First-principles data

We ran r²SCAN on Sr2Pt3Ga5 (Ibam) and found that its volumetric mass density is 9.37 g/cc, its E_hull (compound itself excluded from the hull) is -9 meV/atom, its cohesive energy Ec is 4.34 eV per atom and its Fermi-level density of states is 0.35 per eV per atom.
When BaMn3O6 (P21/c) is calculated with r2SCAN+U, the volumetric mass density is 5.12 g/cc and the E_hull (compound itself excluded from the hull) is 29 meV/atom.